BaCoAl4 (space group Pmma); r2SCAN; real part of the relative permittivity at 633 nm: 6.0; imaginary part of the dielectric constant at a wavelength of 633 nm: 20
CoPaF6 (space group R-3, no. 148); r2SCAN+U; energy above the ground-state hull: 77 meV/atom; volumetric mass density: 5.18 g/cm^3; energy of formation including the spin-orbit interaction: -3.436 eV/atom
V6GeSb (space group Pm-3); r2SCAN; per-atom electron population of the occupied V(3d) states: 4.1; band center ε_3d − E_F of occupied V states: -1.38 eV; per-atom electron population of the occupied Ge(4s) states: 1.3; band center ε_4s − E_F of occupied Ge states: -9.47 eV; per-atom electron population of the occupied Ge(4p) states: 3.3; band center ε_4p − E_F of occupied Ge states: -3.41 eV
La2Mg4CoPd (space group Amm2); r2SCAN; plasma energy ħω_p: 2.59 eV; rms electron group velocity at E_F: 3.45 ×10⁵ m/s; bulk resistivity × electron mean free path: 28.3 ×10⁻¹⁶ Ω m²; minimum plasma energy ħω_p: 1.76 eV; highest plasma frequency ω_p in any direction: 3.31 eV; product of bulk resistivity and mean free path (ρ_0λ) along the optimal axis: 19.1 ×10⁻¹⁶ Ω m²
Co5Ga4Ge (space group P4/mmm, no. 123); r2SCAN; interband ε_2 at 3 eV: 9.2; interband ε_2 at 5 eV: 13
AgMgRhCl6 (space group P-31c, no. 163); r2SCAN; EFG V_zz (Ag): -2.28 ×10²¹ V/m²; asymmetry parameter η of the Ag EFG tensor: 0.00; EFG V_zz (Mg): 0.30 ×10²¹ V/m²; asymmetry parameter η of the Mg EFG tensor: 0.00; magnitude of C_Q(Mg): 1.44 MHz; highest-frequency Mg NQR line: 0.432 MHz
LiFeV(PO4)2(OH)2 (space group P1); r2SCAN+U; site-averaged Fe spin moment (incl. induced contributions): 5 Bohr magnetons; site-averaged V spin moment (incl. induced contributions): 1 Bohr magnetons
Hf3Rh5 (space group Pbam); r2SCAN; bare intraband plasma frequency ħω_p: 3.04 eV; lowest principal unscreened plasma frequency: 2.81 eV; first (lowest) plasmon energy: 12.17 eV; total solar absorptance of an opaque surface: 44 %; T_vis of a 10 nm film: 21 %; hyperbolic bandwidth: 0.00 eV
Rh2GaAs (space group P21/c, no. 14); r2SCAN; per-atom electron population of the occupied Rh(4d) states: 8.3; band center ε_4d − E_F of occupied Rh states: -2.62 eV; per-atom electron population of the occupied Ga(4s) states: 1.2; band center ε_4s − E_F of occupied Ga states: -6.46 eV; per-atom electron population of the occupied Ga(4p) states: 1.9; band center ε_4p − E_F of occupied Ga states: -3.26 eV
Ti2IrSe6 (space group C2/m, no. 12); r2SCAN+rVV10; real part of the relative permittivity at 633 nm: 10; imaginary part of the dielectric constant at a wavelength of 633 nm: 7.8
3R-Gd2Co7, Mössbauer signal from 155Gd nuclei; r2SCAN; average Mössbauer isomer shift (IS) referenced to a source in a matrix of SmPd3: 0.13 mm/s
CoPdPtAu (space group P4mm, no. 99); r2SCAN; ρ × λ (worst axis): 26.6 ×10⁻¹⁶ Ω m²